Simulation summary

[vdW-DF2] sodium cadmium iodide NaCdI3 (R-3): conduction-band effective mass = 0.25 m₀
[MS2] WMo3S2Te6 (Imm2), (010) biaxial strain, ε∥ = +1.5%, ε⊥ = 0: conduction-band effective mass = 0.58 m₀
[rVV10] C5FeO5 (C2/c), P = 1 GPa (remark: doubtful: two programs disagree under rVV10): conduction-band effective mass = 4.45 m₀
[hybrid DFT (HSE06)] potassium yttrium indium chloride KYIn2Cl6 (R3): conduction-band effective mass = 0.90 m₀